magnesium oxide, sodium-for-magnesium substitution neighboring a sodium-for-magnesium substitution, charge -1, spin 1/2, about C2v symmetry, nucleus: Mg with 6 O at 2.03 to 2.12 Å, 2.05 Å from the atom with the most spin, mean of 2 alike
functional: DD-PBE0 on HSE06 geometries
remark: HSE06, which gave the structure, may spread the hole too far
²⁵Mg quadrupolar coupling constant C_Q: -2.63 MHz
∫(ρ↑ − ρ↓) dV over the atom's Voronoi cell: -0.003 electrons